DFT results

* ordered inverse spinel zinc orthostannate (space group P4122), cerium-on-tin substitution: DD-RSH-CAM (remark: this charge state isn't settled) d_NN(Ce–O) at q = +2 2.13 Å, off-center displacement of Ce (charge state +2) 0.25 Å, d_NN(Ce–O) at q = 0 2.12 Å, off-center displacement of Ce (charge state 0) 0.13 Å